Simulation summary

According to BEEF-vdW on rescaled rev-vdW-DF2 geometries, Ge substituting for one Rh atom at a depth of 1.2 Å in Rh(110) (remark: the same calculation in rev-vdW-DF2 missed its lab check on pure metals) has an E_f(Ge_Rh) with respect to solid Ge and Rh of -1.20 eV and a segregation energy relative to the equivalent site 5.2 Å below the surface (negative if this site is favored) of -0.39 eV. According to r2SCAN+rVV10 on rescaled rev-vdW-DF2 geometries, Ti substituting for one Ir atom at a depth of 1.8 Å in Ir(100) (remark: the same calculation in rev-vdW-DF2 missed its lab check on pure metals; the real surface reconstructs, unlike this one) has an E_f(Ti_Ir) with respect to solid Ti and Ir of -3.08 eV and a segregation energy relative to the equivalent site 3.8 Å below the surface (negative if this site is favored) of -0.50 eV. At the r2SCAN+rVV10 on rescaled rev-vdW-DF2 geometries level, Zr in place of one Ru atom in the top plane of the Ru(0001) surface (remark: the same calculation in rev-vdW-DF2 missed its lab check on pure metals) shows an E_f(Zr_Ru) with respect to solid Zr and Ru of -1.71 eV and a segregation energy relative to the equivalent site 4.2 Å below the surface (negative if this site is favored) of -1.45 eV. At the rev-vdW-DF2 level, a single Ge_Al defect 5.4 Å beneath the Al-terminated Al3Ti(110) surface (remark: this method missed its lab check on pure metals) shows an E_f(Ge_Al) with respect to solid Ge and Al of -0.09 eV. At the BEEF-vdW on rescaled rev-vdW-DF2 geometries level, a single Cu_Si defect 4.1 Å beneath the Si-terminated NbSi2(10-12) surface (remark: the same calculation in rev-vdW-DF2 missed its lab check on pure metals) shows an E_f(Cu_Si) with respect to solid Cu and Si of 1.55 eV. At the BEEF-vdW on rescaled rev-vdW-DF2 geometries level, W in place of one Ta atom 1.3 Å below the Al-terminated Al3Ta(110) surface (remark: the same calculation in rev-vdW-DF2 missed its lab check on pure metals) shows an E_f(W_Ta) with respect to solid W and Ta of 0.67 eV and a segregation energy relative to the equivalent site 4.0 Å below the surface (negative if this site is favored) of 0.08 eV. According to BEEF-vdW on rescaled rev-vdW-DF2 geometries, one phosphorus atom incorporated substitutionally on the tantalum sublattice 3.7 Å beneath the epsilon-TaN(10-11) surface terminated by nitrogen (remark: the same calculation in rev-vdW-DF2 missed its lab check on pure metals; metastable, as a structure with a displaced host atom lies lower) has a reaction energy of P-for-Ta substitution by PH3 gas, with 3/2 H2(g) and solid Ta as by-products of 5.20 eV. According to rev-vdW-DF2, a single Ru_Si defect 1.9 Å beneath the Si-terminated PtSi(011) surface (unit cell with b < a < c, Ru leaves the site during geometry optimization) (remark: this method missed its lab check on pure metals; a whole plane shifted sideways, so it may depend on the slab's size; metastable, as a structure with a displaced host atom lies lower) has an E_f(Ru_Si) with respect to solid Ru and Si of 2.31 eV and a segregation energy relative to the equivalent site 5.1 Å below the surface (negative if this site is favored) of -0.42 eV. According to RPBE on rescaled rev-vdW-DF2 geometries, N in place of one Mo atom 0.7 Å below the Mo(111) surface (N relaxes off the site) (remark: the same calculation in rev-vdW-DF2 missed its lab check on pure metals) has a reaction energy of N-for-Mo substitution by NH3 gas, with 3/2 H2(g) and solid Mo as by-products of 1.09 eV and a segregation energy relative to the equivalent site 5.2 Å below the surface (negative if this site is favored) of -1.75 eV. According to r2SCAN+rVV10 on rescaled rev-vdW-DF2 geometries, Al in place of one Ni atom in the top plane of the ferromagnetic Ni(100) surface (remark: the same calculation in rev-vdW-DF2 missed its lab check on pure metals) has a substitution energy ΔE_sub (Al source: solid Al, Ni sink: bulk ferromagnetic Ni) of -1.73 eV and a segregation energy relative to the equivalent site 5.2 Å below the surface (negative if this site is favored) of -0.25 eV. According to BEEF-vdW on rescaled rev-vdW-DF2 geometries, a single S-for-Ru substitution 1.3 Å under the terminating Al plane of RuAl(100) (remark: the same calculation in rev-vdW-DF2 missed its lab check on pure metals; metastable, as the impurity lies over 1 eV lower away from the site) has a formation energy of substitutional S on the Ru site relative to H2S(g) − H2(g) and Ru(s) of 2.04 eV and a segregation energy relative to the equivalent site 4.3 Å below the surface (negative if this site is favored) of 0.34 eV. At the BEEF-vdW on rescaled rev-vdW-DF2 geometries level, Ta-substituted C54-TiSi2(111) (Si-terminated, one Si → Ta, site depth 3.1 Å) (lattice parameters a < b < c) (remark: the same calculation in rev-vdW-DF2 missed its lab check on pure metals; the clean surface is partly reconstructed) shows an E_f(Ta_Si) with respect to solid Ta and Si of 0.99 eV and a segregation energy relative to the equivalent site 4.4 Å below the surface (negative if this site is favored) of -0.56 eV. At the RPBE on rescaled rev-vdW-DF2 geometries level, P in place of one Ir atom 0.3 Å below the Al/Ir-terminated IrAl(110) surface (P relaxes off the site) (remark: the same calculation in rev-vdW-DF2 missed its lab check on pure metals) shows a reaction energy of P-for-Ir substitution by PH3 gas, with 3/2 H2(g) and solid Ir as by-products of 1.12 eV and a segregation energy relative to the equivalent site 4.4 Å below the surface (negative if this site is favored) of -2.20 eV. At the r2SCAN+rVV10 on rescaled rev-vdW-DF2 geometries level, Sc in place of one Al atom in the top plane of the Al/Sc-terminated Al3Sc(111) surface (remark: the same calculation in rev-vdW-DF2 missed its lab check on pure metals) shows an E_f(Sc_Al) with respect to solid Sc and Al of 0.26 eV and a segregation energy relative to the equivalent site 4.9 Å below the surface (negative if this site is favored) of -0.57 eV. At the BEEF-vdW on rescaled rev-vdW-DF2 geometries level, Sn in place of one Ru atom 4.2 Å below the Ru/Si-terminated CsCl-type RuSi(110) surface (remark: the same calculation in rev-vdW-DF2 missed its lab check on pure metals) shows a substitution energy E_sub (Sn from solid α-Sn, Ru to solid Ru) of 4.94 eV. At the BEEF-vdW on rescaled rev-vdW-DF2 geometries level, O substituting for one Cu atom at a depth of 5.4 Å in Cu(100) (O moves off-site on relaxation) (remark: the same calculation in rev-vdW-DF2 missed its lab check on pure metals) shows a formation energy of substitutional O on the Cu site relative to H2O(g) − H2(g) and Cu(s) of 2.57 eV. According to RPBE on rescaled rev-vdW-DF2 geometries, Cu substituting for one Pd atom at a depth of 1.9 Å in Pd(100) (remark: the same calculation in rev-vdW-DF2 missed its lab check on pure metals) has an E_f(Cu_Pd) with respect to solid Cu and Pd of -0.31 eV and a segregation energy relative to the equivalent site 3.9 Å below the surface (negative if this site is favored) of -0.03 eV. At the r2SCAN+rVV10 on rescaled rev-vdW-DF2 geometries level, a single Pt_Si defect 0.4 Å beneath the Si-terminated ZrSi2(021) surface (axes c < a < b, Pt relaxes off the site) (remark: the same calculation in rev-vdW-DF2 missed its lab check on pure metals) shows an E_f(Pt_Si) with respect to solid Pt and Si of -1.52 eV and a segregation energy relative to the equivalent site 5.3 Å below the surface (negative if this site is favored) of -1.43 eV. According to BEEF-vdW on rescaled rev-vdW-DF2 geometries, Br in place of one Si atom in the top plane of the Mo/Si-terminated tetragonal MoSi2(110) surface (Br moves off-site on relaxation) (remark: the same calculation in rev-vdW-DF2 missed its lab check on pure metals) has an energy to replace one silicon atom with bromine, referred to gaseous HBr less half a molecule of H2 and to solid silicon of -0.58 eV and a segregation energy relative to the equivalent site 4.5 Å below the surface (negative if this site is favored) of -4.98 eV. At the rev-vdW-DF2 level, a single Mo-for-Co substitution 0.7 Å under the terminating Si plane of CoSi2(111) (remark: this method missed its lab check on pure metals; the thin clean slab is slightly more stable with its upper planes slid) shows a substitution energy ΔE_sub (Mo source: solid Mo, Co sink: bulk ferromagnetic Co) of 1.59 eV. According to BEEF-vdW on rescaled rev-vdW-DF2 geometries, Mo substituting for one Al atom at a depth of 4.7 Å in Al(111) (remark: the same calculation in rev-vdW-DF2 missed its lab check on pure metals) has an E_f(Mo_Al) with respect to solid Mo and Al of -0.96 eV. According to PBEsol on r2SCAN geometries, W on Ta's site in amorphous TaB2 (mean over sites) (remark: not checked against measurements; a learned potential made the glass) has an E_f of the substitutional defect relative to bulk W and bulk Ta of 1.07 eV. According to r2SCAN+rVV10 on rescaled rev-vdW-DF2 geometries, a single Zn_Si defect 4.6 Å beneath the Si-terminated NiSi2(111) surface (remark: the same calculation in rev-vdW-DF2 missed its lab check on pure metals) has an E_f(Zn_Si) with respect to solid Zn and Si of -0.41 eV. At the rev-vdW-DF2 level, Ge substituting for one W atom at a depth of 4.4 Å in W(110) (remark: this method missed its lab check on pure metals) shows an E_f(Ge_W) with respect to solid Ge and W of 1.13 eV. At the r2SCAN+rVV10 on rescaled rev-vdW-DF2 geometries level, a single S_Si defect 4.2 Å beneath the Si-terminated TaSi2(10-12) surface (remark: the same calculation in rev-vdW-DF2 missed its lab check on pure metals) shows a formation energy of substitutional S on the Si site relative to H2S(g) − H2(g) and Si(s) of 0.77 eV. According to BEEF-vdW on rescaled rev-vdW-DF2 geometries, one aluminum atom incorporated on the silicon sublattice in the outermost plane of the silicon-terminated (011) face of IrSi (lattice parameters b < a < c) (remark: the same calculation in rev-vdW-DF2 missed its lab check on pure metals) has an E_f(Al_Si) with respect to solid Al and Si of 0.02 eV and a segregation energy relative to the equivalent site 4.5 Å below the surface (negative if this site is favored) of -0.24 eV. According to BEEF-vdW on rescaled rev-vdW-DF2 geometries, the TiSi(210) slab with one Al atom substituted at the Si site 3.4 Å below its Si/Ti-terminated surface (axes b < c < a) (remark: the same calculation in rev-vdW-DF2 missed its lab check on pure metals) has an E_f(Al_Si) with respect to solid Al and Si of 1.01 eV and a segregation energy relative to the equivalent site 5.0 Å below the surface (negative if this site is favored) of 0.09 eV. At the PBEsol on r2SCAN geometries level, Ti-site Ru in amorphous Ru50Ti50 (average over sites) (remark: not checked against measurements; a learned potential made the glass; only 1 site gave a value) shows an E_f of the substitutional defect relative to bulk Ru and bulk Ti of 0.87 eV. At the r2SCAN meta-GGA level, Sb on Ta's site in amorphous TaN (mean over sites) (remark: not checked against measurements; a learned potential made the glass) shows an E_f of the substitutional defect relative to bulk Sb and bulk Ta of 4.36 eV. At the r2SCAN+rVV10 on rescaled rev-vdW-DF2 geometries level, Pt in place of one Ni atom 0.2 Å below the Al/Ni-terminated NiAl(110) surface (remark: the same calculation in rev-vdW-DF2 missed its lab check on pure metals) shows a substitution energy ΔE_sub (Pt source: solid Pt, Ni sink: bulk ferromagnetic Ni) of -1.27 eV and a segregation energy relative to the equivalent site 4.2 Å below the surface (negative if this site is favored) of -0.73 eV. According to rev-vdW-DF2, a single Ga-for-Mo substitution 0.6 Å under the terminating Si plane of Mo3Si(110) (remark: this method missed its lab check on pure metals) has a reaction energy of Ga-for-Mo substitution by GaH3 gas, with 3/2 H2(g) and solid Mo as by-products of -0.83 eV and a segregation energy relative to the equivalent site 4.1 Å below the surface (negative if this site is favored) of -0.83 eV. At the RPBE on rescaled rev-vdW-DF2 geometries level, Ta replacing one Ni atom at a depth of 3.8 Å in Ni-terminated δ-Ni2Si(100) (lattice parameters b < a < c) (remark: the same calculation in rev-vdW-DF2 missed its lab check on pure metals; the clean slab may be magnetic; a whole plane shifted sideways, so it may depend on the slab's size) shows a substitution energy ΔE_sub (Ta source: solid Ta, Ni sink: bulk ferromagnetic Ni) of 1.34 eV.